{"compound": "LaYH2O4", "space_group": "Pm", "system": "neutral H interstitial, 32-atom cell", "method": "revPBE", "total magnetic moment per cell [μ_B]": 1, "maximum site-projected spin moment [μ_B]": 0.379}
{"compound": "MnBi2Te4", "space_group": "R-3m", "system": "neutral Te-on-Mn antisite, 28-atom cell", "method": "PBE+D3(BJ)", "remark": "doubtful: the moment doesn't fit the electron count, so bands are partly filled on this k-mesh", "total magnetic moment per cell [μ_B]": 14.56, "maximum site-projected spin moment [μ_B]": 3.974}
{"compound": "ordered Cd0.5Zn0.5Se0.5Te0.5", "space_group": "Pmm2", "system": "As substituting for Se, 1 in 8", "method": "PBE", "remark": "doubtful", "total magnetic moment per cell [μ_B]": 0.218, "maximum site-projected spin moment [μ_B]": 0.029}
{"compound": "KLaTi2O6", "space_group": "Amm2", "system": "neutral vacant O site (site 2 of 3), 40-atom cell", "method": "PBEsol", "remark": "doubtful: the moment doesn't fit the electron count, so bands are partly filled on this k-mesh", "total magnetic moment per cell [μ_B]": 1.037, "maximum site-projected spin moment [μ_B]": 0.087}